DFT results

Q: What does DD-RSH-CAM give for F on N's site in wurtzite InN (space group P63mc)?
A: The shortest F–In bond length, q = +2 is 2.39 angstrom and the fluorine displacement from the lattice site in the +2 charge state is 0.01 angstrom.

Task: estimate the hybrid DFT (HSE06) result for a fluorine dopant on an antimony site in indium antimonide.
Answer: shortest F–In bond length, q = +2 2.23 angstrom, fluorine displacement from the lattice site in the +2 charge state 1.05 angstrom, shortest F–In bond length, q = 0 2.25 angstrom and fluorine displacement from the lattice site in the 0 charge state 1.21 angstrom